{"compound": "(101) tetragonal Co1 Ga1 Zr4 surface", "space_group": "P4/mcc, tetragonal", "system": "6.2 Å thick film", "method": "r²SCAN", "⟨d_NN⟩ [Å]": 2.604, "extent of the slab's atomic coordinates along the surface normal [Å]": 4.761, "shortest nearest-neighbor distance [Å]": 2.447}
{"compound": "(10-10) hexagonal Ge2 In3 Mg3 Ni1 surface", "space_group": "P-62m, hexagonal", "system": "6.3 Å thick film", "method": "r²SCAN", "⟨d_NN⟩ [Å]": 2.754, "extent of the slab's atomic coordinates along the surface normal [Å]": 4.734, "shortest nearest-neighbor distance [Å]": 2.701}